Computed values

t-HfO2 (101) slab in vacuum (P42/nmc, 5 cation layers), indexed on a 3.6 × 3.6 × 5.2 Å cell, with 4 HF taken up on each face per 45 Å² cell | r2SCAN+rVV10 (remark: not checked against measurements; the bare film is only metastable; it may have no barrier to the lower form; sensitive to the arrangement of H; only metastable) | change in ionisation energy from the bare film (from the bulk band edge, mean of both faces) -1.04 eV